{"compound": "reaction Sc(Me-amd)Cp2* + H* → ScCp2* + HMe-amd* on Al/Sc-terminated Al3Sc(111) precovered with 6.9 H per nm²", "system": "2.03 nm² cell, HMe-amd: N,N'-dimethylacetamidine, Me-amd: N,N'-dimethylacetamidinate", "method": "r2SCAN+rVV10//rev-vdW-DF2", "remark": "the same calculation in rev-vdW-DF2 missed its lab check on clean surfaces' barriers; the layer rearranges into a higher form than its reference, and a lower one may exist; the search may have missed a lower arrangement of the layer; only an estimate, as no saddle converged", "ΔE‡ from the separately adsorbed reactants [eV]": 2.50}
{"compound": "step NH3* + F* → NH2* + HF* on Mo(321) with a preadsorbed F coverage of 10.8 nm⁻²", "system": "supercell area of 1.11 nm²", "method": "RPBE//rev-vdW-DF2", "remark": "it binds differently on the clean surface", "transition-state energy relative to that on the clean surface, both referenced to the gas phase [eV]": 1.80}